Simulation summary

Crystal & System & Theory & Remark & Result \\
\hline
low-cristobalite SiO$_2$(101) carrying 4.9 single (Q³) SiOH groups per 100 Å² & reaction O-H* + TiF4 → O-TiF3* + HF (first ligand exchange), cell area 1.63 nm² & transition-state theory on HSE06-D3(BJ)//r2SCAN+rVV10 & r2SCAN+rVV10 missed its lab check on barriers; the products lie above the transition state & log10 of the rate of crossing the barrier in s⁻¹ (from the gas at 1 Torr, per free site, 200 °C) 1.9; log10 of the rate of crossing the barrier in s⁻¹ (from the gas at 1 Torr, per free site, 300 °C) 1.6; log10 of the rate of crossing the barrier in s⁻¹ (from the gas at 1 Torr, per free site, 400 °C) 1.3; log10 of the rate constant of crossing the barrier in s⁻¹ (from the adsorbed state, 100 °C) 1.8; log10 of the rate constant of crossing the barrier in s⁻¹ (from the adsorbed state, 200 °C) 3.9; log10 of the rate constant of crossing the barrier in s⁻¹ (from the adsorbed state, 300 °C) 5.3 \\
substitutional F at the O site in low-density amorphous InGaZnO$_4$ (ρ = 5.53 g/cm³) & Fermi level at the conduction band edge, reference states ½F$_2$ and ½O$_2$, oxygen site with original nearest neighbors Ga (1.85 Å) and Zn (1.87, 1.97 Å) & HSE06 (relaxed in HSE06) & a learned potential made the glass; not checked against measurements; one site in one model; includes a lasting rearrangement of the glass; the glass itself moved as HSE06 relaxed it & formation energy (charge -1) 0.35 eV \\